Simulation summary

1. SrZrO₃ perovskite with 2 H_i and 1 V_Sr per 8 f.u., lowest in energy of the configurations tested, no applied stress, space group Pm, referred to pseudocubic axes a ≤ b ≤ c: r²SCAN+rVV10 (remark: not checked against measurements; the cell is polar, so this may be a frozen ferroelectric's response; includes local shifts around the defects) P_ion (formal charges) 7.3 μC cm⁻²
2. rutile TiO2 with 1 Y for Ti and 1 Sb for Ti in 16 formula units, lowest arrangement found, stress-free, space group Cm, the ideal rutile cell's axes a ≤ b: LDA (remark: not checked against measurements; the rutile cell can't hold a distortion that may lower it; functionals disagree on how polar it is; the cell is polar, so this may be a frozen ferroelectric's response; undoped rutile TiO2 comes out much too soft; includes local shifts around the defects) P_ion (formal charges) 3.9 μC cm⁻²
3. KNbO₃ (perovskite), (111) layer biaxially strained by -2%, R3m space group, pseudocubic axes a, b, c sorted from shortest to longest: LDA (remark: not checked against measurements; the cell is polar, so this may be a frozen ferroelectric's response) P_ion (formal charges) 18.2 μC cm⁻²
4. Nb-substituted SrZrO₃ perovskite (2 Nb replacing Zr, 1 Sr vacancy, 8-f.u. cell), most favorable arrangement found, cell and ions relaxed, space group P1, referred to pseudo-cubic axes a ≤ b ≤ c: LDA (remark: not checked against measurements; the cell is polar, so this may be a frozen ferroelectric's response; includes local shifts around the defects) P_ion (formal charges) 5.3 μC cm⁻²
5. W-substituted SrZrO₃ perovskite (1 W replacing Zr, 1 Sr vacancy, 8-f.u. cell), most favorable arrangement found, cell and ions relaxed, space group P1, referred to pseudo-cubic axes a ≤ b ≤ c: r²SCAN+rVV10 (remark: not checked against measurements; the cell is polar, so this may be a frozen ferroelectric's response; includes local shifts around the defects) P_ion (formal charges) 6.9 μC cm⁻²
6. rock-salt MgO with 4 Be for Mg in 16 formula units, one quasi-random cell, (111) film clamped to the lattice of TiN, space group P1, pseudocubic axes a ≤ b ≤ c: r²SCAN+rVV10 (remark: not checked against measurements; for one orientation of the dopants; the film keeps a shear from its dopants' order; includes local shifts around the defects) P_ion (formal charges) 53.7 μC cm⁻²
7. perovskite SrTiO₃ with 4 Sr replaced by Bi and 4 Ti by Sc in a supercell of 8 formula units, single SQS, fully relaxed, space group Cc, pseudocubic a ≤ b ≤ c: PBEsol (remark: not checked against measurements; the cell is polar, so this may be a frozen ferroelectric's response; omits the quantum motion that keeps real SrTiO3 non-polar; includes local shifts around the defects) P_ion (formal charges) 46.9 μC cm⁻²
8. (Sc, P) co-doped rutile TiO₂ with 1 Sc and 1 P on Ti sites in 16 formula units, lowest arrangement found, stress-free, space group Fmmm, the ideal rutile cell's axes a ≤ b: LDA (remark: not checked against measurements; functionals disagree on whether it's polar; undoped rutile TiO2 comes out much too soft; includes local shifts around the defects) P_ion (formal charges) 0.0 μC cm⁻²
9. 8-formula-unit PbTiO₃ perovskite supercell with 4 Zr substituted for Ti, single SQS, fully relaxed, space group Cc, pseudocubic a ≤ b ≤ c: r²SCAN+rVV10 (remark: not checked against measurements; the cell is polar, so this may be a frozen ferroelectric's response; includes local shifts around the defects) P_ion (formal charges) 46.6 μC cm⁻²
10. perovskite CaTiO₃ with 4 Ca replaced by Na and 4 Ti by Ta in a supercell of 8 formula units, space group P1, single quasi-random configuration, relaxed stress-free cell, referred to pseudocubic axes a ≤ b ≤ c: r²SCAN+rVV10 (remark: not checked against measurements; the perovskite cell's tilts and polarity may come from its cation order; the cell is polar, so this may be a frozen ferroelectric's response; includes local shifts around the defects) P_ion (formal charges) 8.3 μC cm⁻²
11. Ruddlesden-Popper Sr₄Ti₃O₁₀ supercell (2 f.u.) containing 2 La and 2 Na on the Sr sublattice, lowest arrangement found, stress-free, space group Pc, the ideal Ruddlesden-Popper cell's axes a ≤ b: r²SCAN+rVV10 (remark: not checked against measurements; the Ruddlesden-Popper cell can't hold tilts that may lower it; the cell is polar, so this may be a frozen ferroelectric's response; its symmetry isn't settled; includes local shifts around the defects) P_ion (formal charges) 3.9 μC cm⁻²